formula; space group; system; method; remark; substitutional energy [eV]
lanthanum lead carbide (La5Pb3C); P63/mcm; P atom occupying a C lattice site (PC), 1 in every 4 substituted; DFT (PBEsol); -; -2.95
NbTi2Si2C5; P3m1; B substituting for C (next to 3 Si and 1 Ti), 1 in 15; BEEF-vdW; doubtful: it includes the strain energy of another functional's geometry; 0.62
Sr2ZnTeO6; C2/m; F substituting for O (5-fold site), 1 in 24; SevenNet-0+D3(BJ) (machine-learned potential); -; -0.78
bismuth orthoborate; P21/c; Hf atom occupying a Bi lattice site (HfBi), 1 in every 8 substituted; DFT-LDA; doubtful: it includes the strain energy of another functional's geometry; -4.79
A15 Nb3Al; Pm-3n; Ti substituting for Nb, 1 in 24; PET-OMAD-S (machine-learned potential); -; -0.10
intermetallic La3Pd2NiSn3; P31m; Al atom occupying a Sn lattice site (AlSn), 1 in every 9 substituted; r2SCAN meta-GGA; -; 0.36
indium aluminum arsenide (In2AlAs3); C2221; Ge atom occupying an As lattice site (GeAs) (next to 2 Al and 2 In), 1 in every 12 substituted; rev-vdW-DF2; -; 1.35
tantalum arsenide; I41md; Bi atom occupying an As lattice site (BiAs), 1 in every 18 substituted; r2SCAN meta-GGA; -; 3.13
calcium nickel oxide (CaNi4O8); R-3m; S atom occupying an O lattice site (SO) (site 1 of 2), 1 in every 16 substituted; DFT (PBEsol); -; 1.08
Pd2AuBi; Fm-3m; Pb substituting for Bi, 1 in 8; PET-MAD-S 1.6 (machine-learned potential); -; -0.06
rutile nickel(II) fluoride; -; Cu atom occupying a Ni lattice site (CuNi), 1 in every 8 substituted; N12; doubtful: it includes the strain energy of another functional's geometry; 0.73
Cu3AsS4; P-43m; Si substituting for Cu, 1 in 12; PET-OMAD-S (machine-learned potential); -; -0.48